Computed values

According to r²SCAN, Ti2AlSiGe [Imm2] has a lowest q = 0 optical phonon frequency ν_opt (minus sign if imaginary) of 106.6 cm-1.

At the optB88-vdW level, Cd4BeSe5 [No. 82] (remark: doubtful: it includes the strain energy of another functional's geometry) shows a ΔH_f of -0.64 eV per atom.